Simulation summary

Within HSE06 ΔSCF on r2SCAN+rVV10 geometries, a Cl atom (bonded to B; one of 3 alike) of intact adsorbed BCl3 on clean Si(100)-p(2×2) with buckled dimers (coverage 0.85 per nm²) (remark: not checked against measurements; at best metastable, as a reacted form is lower) is found to have a core-level Cl 2p3/2 binding-energy shift (relative to Cl bonded to B in gaseous BCl3) of -3.71 eV.

A Cl atom (bonded to Si) of intact adsorbed SiCl4 on adsorbate-free Ir (111) facet (coverage 0.98 per nm²) was studied in PBEsol ΔSCF on r2SCAN+rVV10 geometries (remark: not checked against measurements; at best metastable, as a reacted form is lower; a charge-transfer final state, so the main line may lie higher), where its core-level Cl 2p3/2 binding-energy shift (relative to Cl bonded to Si in gaseous SiCl4, after adding the adsorbate-free surface's work function) equals -2.28 eV.